Nb₅Se₂ in I4/mmm, #139 was studied in vdW-DF3-opt2, where its volume per atom equals 19 Å³ per atom.

Within the study of doping limits (r2SCAN+rVV10, against HSE06's band edges), ordered Ga₀.₅Al₀.₅As₀.₅P₀.₅ in I2₁2₁2₁, #24 is found to have a Fermi-level limit for hole doping, measured upward from the top of the valence band of -0.40 eV and an n-type doping limit below the CBM of -0.294 eV.